DFT results

Task: estimate the r²SCAN with spin–orbit coupling result for holes in PbFCl-type NdSeF.
Answer: thermoelectric power at 600 K and a carrier density of 1e+18 cm⁻³ 556 uV/K, thermoelectric power at 600 K and a carrier density of 1e+19 cm⁻³ 360 uV/K, thermoelectric power at 600 K and a carrier density of 1e+20 cm⁻³ 174 uV/K and thermoelectric power at 600 K and a carrier density of 1e+21 cm⁻³ 65 uV/K

Task: estimate the HSE06 with spin–orbit coupling result for holes in Ag2CO3 (P21/m).
Answer: thermoelectric power at 600 K and a carrier density of 1e+18 cm⁻³ 710 uV/K, thermoelectric power at 600 K and a carrier density of 1e+19 cm⁻³ 512 uV/K, thermoelectric power at 600 K and a carrier density of 1e+20 cm⁻³ 316 uV/K and thermoelectric power at 600 K and a carrier density of 1e+21 cm⁻³ 131 uV/K

Task: estimate the r²SCAN with spin–orbit coupling result for electrons in the conduction band of tetragonal CuBO2 (I-42d) (remark: The undoped crystal's own electrons and holes change the coefficient by 10 μV/K or more up to 10¹⁸ per cm³ at 900 K, and the second set's often at heavier doping and lower temperature too. Those values hang on the gap, and on giving electrons and holes the same relaxation time. r2SCAN usually makes a gap too narrow. HSE06 gives these bands a gap of 2.85 eV).
Answer: thermoelectric power at 600 K and a carrier density of 1e+18 cm⁻³ -503 uV/K, thermoelectric power at 600 K and a carrier density of 1e+19 cm⁻³ -307 uV/K and thermoelectric power at 600 K and a carrier density of 1e+20 cm⁻³ -131 uV/K

Q: What does r²SCAN with spin–orbit coupling give for electrons in the conduction band of monoclinic SnCdCu2Se3S (Cm) (remark: The undoped crystal's own electrons and holes change the coefficient by 10 μV/K or more up to 10¹⁸ per cm³ at 300 K, up to 10¹⁹ at 600 K and up to 10¹⁹ at 900 K, and the second set's often at heavier doping and lower temperature too. Those values hang on the gap, and on giving electrons and holes the same relaxation time. r2SCAN usually makes a gap too narrow. HSE06 gives these bands a gap of 0.71 eV)?
A: The thermoelectric power at 600 K and a carrier density of 1e+18 cm⁻³ is -75 uV/K, the thermoelectric power at 600 K and a carrier density of 1e+19 cm⁻³ is -96 uV/K and the thermoelectric power at 600 K and a carrier density of 1e+20 cm⁻³ is -66 uV/K.

Task: estimate the HSE06 with spin–orbit coupling result for electrons in KLiPO3F·H2O (P21/c).
Answer: thermoelectric power at 600 K and a carrier density of 1e+18 cm⁻³ -505 uV/K, thermoelectric power at 600 K and a carrier density of 1e+19 cm⁻³ -309 uV/K and thermoelectric power at 600 K and a carrier density of 1e+20 cm⁻³ -133 uV/K

Task: estimate the r²SCAN with spin–orbit coupling result for holes in monoclinic CoSbP (P2_1/c) (remark: The undoped crystal's own electrons and holes change the coefficient by 10 μV/K or more up to 10¹⁸ per cm³ at 300 K, up to 10¹⁹ at 600 K and up to 10²⁰ at 900 K, and the second set's often at heavier doping and lower temperature too. Those values hang on the gap, and on giving electrons and holes the same relaxation time. r2SCAN usually makes a gap too narrow. HSE06 gives these bands a gap of 0.28 eV).
Answer: thermoelectric power at 600 K and a carrier density of 1e+18 cm⁻³ 108 uV/K, thermoelectric power at 600 K and a carrier density of 1e+19 cm⁻³ 177 uV/K, thermoelectric power at 600 K and a carrier density of 1e+20 cm⁻³ 182 uV/K and thermoelectric power at 600 K and a carrier density of 1e+21 cm⁻³ 78 uV/K

Q: What does HSE06 with spin–orbit coupling give for electrons in the conduction band of orthorhombic La4N2S3 (Pnnm)?
A: The thermoelectric power at 600 K and a carrier density of 1e+18 cm⁻³ is -594 uV/K, the thermoelectric power at 600 K and a carrier density of 1e+19 cm⁻³ is -396 uV/K, the thermoelectric power at 600 K and a carrier density of 1e+20 cm⁻³ is -208 uV/K and the thermoelectric power at 600 K and a carrier density of 1e+21 cm⁻³ is -57 uV/K.

Q: What does HSE06 with spin–orbit coupling give for electrons in the conduction band of tetragonal VZnAgO4 (I-4)?
A: The thermoelectric power at 600 K and a carrier density of 1e+18 cm⁻³ is -654 uV/K, the thermoelectric power at 600 K and a carrier density of 1e+19 cm⁻³ is -456 uV/K, the thermoelectric power at 600 K and a carrier density of 1e+20 cm⁻³ is -264 uV/K and the thermoelectric power at 600 K and a carrier density of 1e+21 cm⁻³ is -113 uV/K.

Task: estimate the HSE06 with spin–orbit coupling result for holes in rhombohedral AgY2F7 (R-3m) (remark: The holes are so heavy that they may hop rather than move in bands, which the calculation assumes).
Answer: thermoelectric power at 600 K and a carrier density of 1e+18 cm⁻³ 796 uV/K, thermoelectric power at 600 K and a carrier density of 1e+19 cm⁻³ 598 uV/K, thermoelectric power at 600 K and a carrier density of 1e+20 cm⁻³ 400 uV/K and thermoelectric power at 600 K and a carrier density of 1e+21 cm⁻³ 212 uV/K

Q: What does HSE06 with spin–orbit coupling give for electrons in the conduction band of tetragonal Ag2BaSiSe4 (I-42m)?
A: The thermoelectric power at 600 K and a carrier density of 1e+18 cm⁻³ is -372 uV/K, the thermoelectric power at 600 K and a carrier density of 1e+19 cm⁻³ is -186 uV/K and the thermoelectric power at 600 K and a carrier density of 1e+20 cm⁻³ is -60 uV/K.

Task: estimate the HSE06 with spin–orbit coupling result for holes in trigonal Y2O2CN2 (P-3m1).
Answer: thermoelectric power at 600 K and a carrier density of 1e+18 cm⁻³ 796 uV/K, thermoelectric power at 600 K and a carrier density of 1e+19 cm⁻³ 598 uV/K, thermoelectric power at 600 K and a carrier density of 1e+20 cm⁻³ 400 uV/K and thermoelectric power at 600 K and a carrier density of 1e+21 cm⁻³ 202 uV/K

Q: What does HSE06 with spin–orbit coupling give for electrons in the conduction band of monoclinic CsAs3O8 (C2/c)?
A: The thermoelectric power at 600 K and a carrier density of 1e+18 cm⁻³ is -492 uV/K, the thermoelectric power at 600 K and a carrier density of 1e+19 cm⁻³ is -296 uV/K and the thermoelectric power at 600 K and a carrier density of 1e+20 cm⁻³ is -123 uV/K.

Q: What does r²SCAN with spin–orbit coupling give for electrons in the conduction band of tetragonal La2SrSe4 (I-42d)?
A: The thermoelectric power at 600 K and a carrier density of 1e+18 cm⁻³ is -669 uV/K, the thermoelectric power at 600 K and a carrier density of 1e+19 cm⁻³ is -473 uV/K, the thermoelectric power at 600 K and a carrier density of 1e+20 cm⁻³ is -292 uV/K and the thermoelectric power at 600 K and a carrier density of 1e+21 cm⁻³ is -151 uV/K.

Q: What does HSE06 with spin–orbit coupling give for holes in orthorhombic PdGeS (Pca2_1)?
A: The thermoelectric power at 600 K and a carrier density of 1e+18 cm⁻³ is 244 uV/K, the thermoelectric power at 600 K and a carrier density of 1e+19 cm⁻³ is 400 uV/K, the thermoelectric power at 600 K and a carrier density of 1e+20 cm⁻³ is 221 uV/K and the thermoelectric power at 600 K and a carrier density of 1e+21 cm⁻³ is 104 uV/K.

Task: estimate the HSE06 with spin–orbit coupling result for electrons in CH3CsN2O (P212121).
Answer: thermoelectric power at 600 K and a carrier density of 1e+18 cm⁻³ -559 uV/K, thermoelectric power at 600 K and a carrier density of 1e+19 cm⁻³ -362 uV/K, thermoelectric power at 600 K and a carrier density of 1e+20 cm⁻³ -179 uV/K and thermoelectric power at 600 K and a carrier density of 1e+21 cm⁻³ -64 uV/K

Task: estimate the HSE06 with spin–orbit coupling result for electrons in the conduction band of cubic BiCoZr (F-43m).
Answer: thermoelectric power at 600 K and a carrier density of 1e+18 cm⁻³ -720 uV/K, thermoelectric power at 600 K and a carrier density of 1e+19 cm⁻³ -522 uV/K, thermoelectric power at 600 K and a carrier density of 1e+20 cm⁻³ -324 uV/K and thermoelectric power at 600 K and a carrier density of 1e+21 cm⁻³ -139 uV/K